* amorphous indium gallium tin oxide (In:Ga:Sn = 4:1:1 in atomic ratio) with interstitial hydrogen: DD-PBE0 (remark: a learned potential made the glass; leaves out levels buried in the valence band) σ_sites of the occupied KS H level, charge -1 0.20 eV